Computed values

Bi4TeSe5 in P2/m, (001) surface | r2SCAN+rVV10 | ionization potential: 5.88 eV
O$_8$Ti$_3$Zn$_2$ in P2$_1$/c, (201) facet | DFT-r2SCAN | ionization potential: 7.53 eV
Ge$_3$O$_8$Si in C2/m, (20-1) facet | DFT-r2SCAN | ionization potential: 8.18 eV
As$_2$CuLiSr$_2$ in P-6m2, (11-24) facet | r2SCAN+rVV10 | ionization potential: 3.38 eV
Sr3As4 in Fdd2, (010) surface | r2SCAN+rVV10 | ionization potential: 3.52 eV
KGeSi2As3 in C2/m, (001) surface | r2SCAN+rVV10 | ionization potential: 4.13 eV
NaO$_6$SbSr$_3$ in R-3c, (11-20) facet | r2SCAN+rVV10 | ionization potential: 3.96 eV
Be$_3$Cd$_4$S$_8$Zn in Pc, (010) facet | r2SCAN+rVV10 | ionization potential: 6.38 eV